Calculated properties

We ran r²SCAN+rVV10 on HfS2 (No. 166) (300 K) and found that its median speed (heat carriers along the worst direction) is 1.5 km/s and its median lifetime (heat carriers along the worst direction) is 48 ps. When CuGeS3 (No. 11) (600 K) is calculated with r²SCAN+rVV10, the median speed (heat carriers along the best direction) is 2.2 km/s and the median lifetime (heat carriers along the best direction) is 3.2 ps. When LaInS3 (No. 11) (600 K) is calculated with r²SCAN+rVV10, the median speed (heat carriers along the best direction) is 2.1 km/s and the median lifetime (heat carriers along the best direction) is 7.1 ps. When UNCl (No. 129) (600 K) is calculated with r2SCAN, the median speed (heat carriers along the best direction) is 2.3 km/s and the median lifetime (heat carriers along the best direction) is 2.1 ps. We ran r2SCAN on CuInW2O8 (No. 15) (300 K) and found that its median speed (heat carriers along the best direction) is 1.9 km/s and its median lifetime (heat carriers along the best direction) is 7.6 ps. When LaPaN2Te (I4mm) (at 300 K) is calculated with r2SCAN, the median speed (heat carriers along the best direction) is 1.8 km/s and the median lifetime (heat carriers along the best direction) is 8.4 ps. We ran r2SCAN on Ge2B2O5 (No. 1) (300 K) and found that its median speed (heat carriers along the worst direction) is 1.7 km/s and its median lifetime (heat carriers along the worst direction) is 16 ps. When Ba2MnZrSe5 (No. 36) (300 K) is calculated with r²SCAN+rVV10, the median speed (heat carriers along the best direction) is 1.4 km/s and the median lifetime (heat carriers along the best direction) is 7.9 ps. We ran r2SCAN on rutile IrO2 (600 K) and found that its median speed (heat carriers along the worst direction) is 2.6 km/s and its median lifetime (heat carriers along the worst direction) is 21 ps. We ran r²SCAN+U+rVV10 on HfVBr6 (No. 162) (300 K) and found that its median speed (heat carriers along the best direction) is 2.7 km/s and its median lifetime (heat carriers along the best direction) is 14 ps. When CuZn2F8 (No. 12) (300 K) is calculated with r2SCAN, the median speed (heat carriers along the best direction) is 2.1 km/s and the median lifetime (heat carriers along the best direction) is 2.8 ps. We ran r2SCAN on RbSmO2 (R-3m) (at 300 K) and found that its median speed (heat carriers along the best direction) is 2.0 km/s and its median lifetime (heat carriers along the best direction) is 7.2 ps. When Ca3CoScO6 (No. 167) (600 K) is calculated with r²SCAN+U, the median speed (heat carriers along the worst direction) is 3.1 km/s and the median lifetime (heat carriers along the worst direction) is 2.3 ps. When Mo2SeS3 (No. 187) (300 K) is calculated with r²SCAN+rVV10, the median speed (heat carriers along the worst direction) is 1.6 km/s and the median lifetime (heat carriers along the worst direction) is 130 ps. We ran r²SCAN+U on NaTiF4 (Pbcn) (at 300 K) and found that its median speed (heat carriers along the best direction) is 2.4 km/s and its median lifetime (heat carriers along the best direction) is 2.7 ps. We ran r²SCAN+rVV10 on NiPt2Se6 (No. 12) (300 K) and found that its median speed (heat carriers along the worst direction) is 0.90 km/s and its median lifetime (heat carriers along the worst direction) is 58 ps. We ran r²SCAN+rVV10 on BiSb3Te6 (No. 8) (300 K) and found that its median speed (heat carriers along the worst direction) is 0.82 km/s and its median lifetime (heat carriers along the worst direction) is 33 ps. We ran r2SCAN on AgCuVO4 (No. 82) (300 K) and found that its median speed (heat carriers along the best direction) is 1.7 km/s and its median lifetime (heat carriers along the best direction) is 2.5 ps. When Rb2PdTe2 (Immm) (at 300 K) is calculated with r²SCAN+rVV10, the median speed (heat carriers along the worst direction) is 1.3 km/s and the median lifetime (heat carriers along the worst direction) is 12 ps. We ran r2SCAN on ZnAl4O7 (No. 15) (300 K) and found that its median speed (heat carriers along the worst direction) is 2.5 km/s and its median lifetime (heat carriers along the worst direction) is 7.9 ps. When RhSbSe4 (No. 12) (600 K) is calculated with r²SCAN+rVV10, the median speed (heat carriers along the best direction) is 2.1 km/s and the median lifetime (heat carriers along the best direction) is 11 ps. When RbCr3S3 (No. 176) (300 K) is calculated with r2SCAN, the median speed (heat carriers along the worst direction) is 1.3 km/s and the median lifetime (heat carriers along the worst direction) is 15 ps. We ran r2SCAN on SrSnTeO6 (P312) (at 300 K) and found that its median speed (heat carriers along the best direction) is 2.3 km/s and its median lifetime (heat carriers along the best direction) is 14 ps. We ran r²SCAN+rVV10 on Cs3Fe2S4 (No. 62) (300 K) and found that its median speed (heat carriers along the best direction) is 1.2 km/s and its median lifetime (heat carriers along the best direction) is 1.6 ps. We ran r²SCAN+U on CuCr3O8 (No. 12) (600 K) and found that its median speed (heat carriers along the best direction) is 2.4 km/s and its median lifetime (heat carriers along the best direction) is 0.83 ps. We ran r²SCAN+rVV10 on SnO (Pmn21) (at 300 K) and found that its median speed (heat carriers along the worst direction) is 1.1 km/s and its median lifetime (heat carriers along the worst direction) is 81 ps. When RhTe6Br3 (No. 167) (300 K) is calculated with r²SCAN+rVV10, the median speed (heat carriers along the worst direction) is 0.94 km/s and the median lifetime (heat carriers along the worst direction) is 20 ps. When GeO (No. 31) (300 K) is calculated with r²SCAN+rVV10, the median speed (heat carriers along the best direction) is 2.6 km/s and the median lifetime (heat carriers along the best direction) is 10 ps. When BiScO4 (No. 65) (300 K) is calculated with r2SCAN, the median speed (heat carriers along the worst direction) is 2.3 km/s and the median lifetime (heat carriers along the worst direction) is 17 ps. When CaPdTeO6 (No. 163) (300 K) is calculated with r2SCAN, the median speed (heat carriers along the worst direction) is 1.6 km/s and the median lifetime (heat carriers along the worst direction) is 15 ps. When RbCuHfSe2S (Cmcm) (at 300 K) is calculated with r2SCAN, the median speed (heat carriers along the worst direction) is 1.1 km/s and the median lifetime (heat carriers along the worst direction) is 12 ps. When LaAs2P3 (P21/m) (at 300 K) is calculated with r2SCAN, the median speed (heat carriers along the best direction) is 2.1 km/s and the median lifetime (heat carriers along the best direction) is 10 ps.